Calculated properties

DFT (PBEsol) gives a neutral Si self-interstitial in langasite Ba₃Fe₃O₁₄Si₂Ta (46-atom cell, from the pure elements) (remark: not the ground state) a ΔE_f of -2.10 eV. r2SCAN meta-GGA gives a neutral Te vacancy in BiTeU in P4/nmm, no. 129 (24-atom cell, from the pure elements) (remark: doubtful: it includes the strain energy of another functional's geometry) a ΔE_f of 3.57 eV. r2SCAN meta-GGA gives a neutral Ca vacancy (site 2 of 2) in ordered Ba₀.₂₅Ca₀.₇₅Se in P4/mmm, no. 123 (32-atom cell, from the pure elements) a ΔE_f of 6.93 eV. DFT (PBEsol) predicts that a neutral Cu vacancy in Al₃Cu₂Hf₂NiSc in Amm2, no. 38 (36-atom cell, from the pure elements) has a ΔE_f of 1.73 eV. HSE06 hybrid DFT predicts that a neutral Ge vacancy (site 4 of 12) in CGe₆ in R3m, no. 160 (42-atom cell, C-rich) (remark: doubtful: it includes the strain energy of another functional's geometry) has a ΔE_f of 2.70 eV. DFT (PBEsol) gives a neutral Sn self-interstitial in CSi₈Sn in P1, no. 1 (30-atom cell, from the pure elements) a ΔE_f of 2.03 eV. MACE-MPA-0 (machine-learned potential) gives a neutral Ta vacancy in NaSrTa2O6 in Cmmm (30-atom cell, from the pure elements) a ΔE_f of 7.42 eV. PET-OMAD-S (machine-learned potential) gives a neutral C vacancy in Ti3ZnCN in P-3m1 (48-atom cell, from the pure elements) a ΔE_f of 2.35 eV. r2SCAN meta-GGA gives a neutral Cs self-interstitial in Cs₂H₆Si in P-3m1, no. 164 (54-atom cell, from the pure elements) a ΔE_f of 4.21 eV. HSE06 hybrid DFT gives neutral Li at an interstitial site in Ba₄NiO₆ in R-3c, no. 167 (44-atom cell, from the pure elements) (remark: doubtful: it includes the strain energy of another functional's geometry) a ΔE_f of -1.23 eV. PET-MAD-S 1.6 (machine-learned potential) gives a neutral Hf vacancy in CHf₂Mg in P6₃/mmc, no. 194 (32-atom cell, from the pure elements) a ΔE_f of 3.80 eV. HSE06 hybrid DFT gives a neutral Mg antisite on the Hf site (site 1 of 2) in Hf₄MgS₈ in C2/m, no. 12 (26-atom cell, from the pure elements) (remark: doubtful: it includes the strain energy of another functional's geometry) a ΔE_f of 0.57 eV. DFT-LDA gives a neutral Zr antisite on the Hf site (site 2 of 4) in a sheet of ordered Hf₀.₈Zr₀.₂Se₁.₆Te₀.₄ (30-atom cell, from the pure elements) (remark: doubtful: it includes the strain energy of another functional's geometry) a ΔE_f of -0.05 eV. MS-B86bl gives a neutral Ag vacancy in Ag₄Au₄Sn in I4/mmm, no. 139 (27-atom cell, from the pure elements) (remark: doubtful: it includes the strain energy of another functional's geometry) a ΔE_f of 0.73 eV. MACE-MPA-0 (machine-learned potential) predicts that a neutral Mg self-interstitial in Ir₄Mg₈Sr in I4/mmm, no. 139 (52-atom cell, from the pure elements) has a ΔE_f of 2.38 eV. DFT (PBEsol) gives a neutral P vacancy (next to 1 Al and 3 Ga) in Al₂Ga₂NP₃ in R3m, no. 160 (32-atom cell, from the pure elements) a ΔE_f of 2.84 eV.